Within MACE-MPA-0 (machine-learned potential), Ti3CuAl2 (space group P2/m) is found to have a frequency of the lowest Γ-point optical mode (negative values denote imaginary frequencies) of 104.3 1/cm.

VPd7 (space group I4/mmm) was studied in MEAM (force field), where its frequency of the lowest Γ-point optical mode (negative values denote imaginary frequencies) equals 101.0 1/cm.

Cs2SCl4Br2 (space group I4/mmm) was studied in PET-OMat-S (machine-learned potential), where its frequency of the lowest Γ-point optical mode (negative values denote imaginary frequencies) equals 36.16 1/cm.

TiCu₃Al₂ (space group P6₃/mmc) was studied in EAM (force field) (remark: doubtful: it relaxed to a cell whose proportions differ from the given one's by over 8%), where its frequency of the lowest Γ-point optical mode (negative values denote imaginary frequencies) equals -71.68 1/cm.